{"compound": "AgAsGa2", "space_group": "P3, #143", "method": "r2SCAN+rVV10", "magnetic moment per atom [Bohr magnetons per atom]": 0.0}